Simulation summary

At the r2SCAN level, an O atom (bonded to 1 In and 2 Ga; to 2 In and 2 Ga without the defect; 3.48 Å from the defect) at an O vacancy holding two H (charge +2; as one H on metal and a hydroxyl; the missing O was bonded to 1 In and 3 Ga; nearest metals Ga at 1.9 Å, Ga at 2.2 Å, Ga at 2.3 Å, In at 2.5 Å and Ga at 3.6 Å) in amorphous In-Ga oxide (In:Ga = 1:5) (remark: such values missed their lab check; a learned potential made the glass) shows a nuclear quadrupole coupling constant C_Q of ¹⁷O of 5.19 MHz and an EFG asymmetry parameter η of 0.47.
At the r2SCAN level, an O atom (bonded to 3 Ga; 2.65 Å from the defect) at an O vacancy holding one H (charge -1; as H on metal; the missing O was bonded to 3 Ga; nearest metals Ga at 1.3 Å, Ga at 1.8 Å, Ga at 2.5 Å, Ga at 3.0 Å and Ga at 3.1 Å) in amorphous Ga2O3 (remark: not checked against measurements; a learned potential made the glass; metals trap two of the electrons, and in HSE06 such forms are almost never as stable as charge +1; without the cell's charged background, about 0.2 eV higher per unit of positive charge; with the core hole its sign may differ) shows a ΔE_B(O 1s, initial state) with respect to the pristine-film O average of 0.02 eV and a change in the atom's initial-state O 1s binding energy on introducing the defect of 0.15 eV.
According to scalar-relativistic ωB97M-V, an isolated pair of neutral Hf and Ta atoms (lowest electronic state found, classical scattering by the repulsive part of the potential, by centre-of-mass energy) (remark: not checked against measurements) has a transport cross section at 100 eV of 5.01 Å², a transport cross section at 300 eV of 3.40 Å², a transport cross section at 1000 eV of 2.07 Å² and a transport cross section at 3000 eV of 1.24 Å².
According to r2SCAN+rVV10, the ligand transfer F* + Al(CH3)3 → CH3* + AlF(CH3)2, which hands CH3 to a top La atom (originally bonded to 9 F) on LaF₃ surface with (0001) orientation (1.33 nm² cell) (remark: the ligand ends on another atom) has a zero-point vibrational energy correction to the overall reaction energy, separated reactants to separated products of 0.00 eV.
According to RPBE//rev-vdW-DF2, the reaction C2H4* → CH2CH* + H* on Al/Sc-terminated Al3Sc(111) has an activation energy from the adsorbed reactant of 1.09 eV and an apparent activation barrier, referenced to the gas-phase reactant of 0.83 eV.
At the rev-vdW-DF2 on r2SCAN+rVV10 geometries level, one He atom in amorphous Si₄₀O₄₀N₁₈C₁₀H₁₄ cell representing SiOCN with 11 at.% H (at one cell's bottleneck, in a ring of 9 Si, 1 C, 3 N and 5 O atoms, centred 2.14 Å from the nearest atom of the undisturbed glass, closest contact He to H 2.19 Å) (remark: not checked against measurements; the glass is a bond-switching model) shows a bottleneck energy of the easiest permeation path through the glass, relative to the permeant in vacuum of 0.33 eV and a percolation barrier for diffusion through the glass, measured from the deepest site of 0.39 eV.
According to HSE06 on r2SCAN+rVV10 geometries, a 4-layer stack of MoS2 in AbA CaC AbA BcB stacking (sites lettered from the bottom, anions in capitals) (remark: not checked against measurements) has a site-averaged electrostatic potential difference φ_2 − φ_1 (layers indexed bottom to top) of 56.0 mV, a site-averaged electrostatic potential difference φ_3 − φ_2 (layers indexed bottom to top) of -50.5 mV and a site-averaged electrostatic potential difference φ_4 − φ_3 (layers indexed bottom to top) of -56.6 mV.
According to rev-vdW-DF2, the band of the C-H stretch of CH3 bonded to N (the highest in wavenumber of 3 such; one mode per cell) at the reacting site after the step N-H* + HfCp(NMe2)3 → N-Hf(C5H5)(NMe2)2* + HNMe2 on β-Si₃N₄(0001) with 6.0 NH₂/nm² and 6.0 NH/nm² (1.5 nm² cell) (remark: such values missed their lab check in r2SCAN+rVV10; the product may have lower forms) has a harmonic vibrational wavenumber ν̃ of 3078 cm-1.